[optB88-vdW//rev-vdW-DF2] RuCl₂(CO)₃* → RuCl(CO)₃* + Cl* on Ru(0001) already carrying 7.9 × 10¹⁴ NH/cm², A = 1.02 nm² (remark: the same calculation in rev-vdW-DF2 missed its lab check on clean surfaces' barriers; the barrier may be too high, as the path starts above the reactants' lowest state; the layer rearranges into a higher form than its reference, and a lower one may exist): saddle-point energy with respect to the gaseous reactant = -2.68 eV, ΔEa,app (covered − clean), with gas-phase reference states = 2.04 eV
[optB88-vdW//rev-vdW-DF2] HCOOH* → HCOO* + H* on Mo(110) already carrying 1.7 × 10¹⁴ C₆H₆/cm², A = 1.75 nm² (remark: the same calculation in rev-vdW-DF2 missed its lab check on clean surfaces' barriers; any barrier to entering the layer is left out): saddle-point energy with respect to the gaseous reactant = -1.13 eV
[optB88-vdW//rev-vdW-DF2] Rh(acac)3* → Rh(CH₃C(O)CHC(CH₂)O)(acac)2* + H* on CH₃-modified Rh(211) (CH₃ coverage 0.6 nm⁻²), 1.78 nm² cell, acac: acetylacetonate (remark: the same calculation in rev-vdW-DF2 missed its lab check on clean surfaces' barriers; any barrier to entering the layer is left out): saddle-point energy with respect to the gaseous reactant = -2.34 eV
[optB88-vdW//rev-vdW-DF2] the reaction Si3H8* → SiH3SiH2* + SiH3* on Si-terminated TaSi2(10-12) precovered with 3.9 N(CH3)2 per nm², 1.53 nm² cell (remark: the same calculation in rev-vdW-DF2 missed its lab check on clean surfaces' barriers; the surface itself rearranges; the layer rearranges into a higher form than its reference, and a lower one may exist; only an estimate, as no saddle converged): saddle-point energy with respect to the gaseous reactant = 0.90 eV
[rev-vdW-DF2] reaction Ir(EtCp)(chd)* → Ir(cyclo[CH2CHCHCHCHCH])(EtCp)* + H* on Ir(211) precovered with 7.7 NH per nm², 1.82 nm² cell, chd: 1,3-cyclohexadiene (remark: this method missed its lab check on clean surfaces' barriers): saddle-point energy with respect to the gaseous reactant = -1.19 eV
[rev-vdW-DF2] Mo(CO)₆* → Mo(CO)₅* + CO* on tetragonal MoSi₂(112) (Si-terminated) with 19.4 Mo/nm² preadsorbed, A = 1.65 nm² (remark: this method missed its lab check on clean surfaces' barriers; only an estimate, as no saddle converged; the top lies below the separated reactants or products): saddle-point energy with respect to the gaseous reactant = -5.32 eV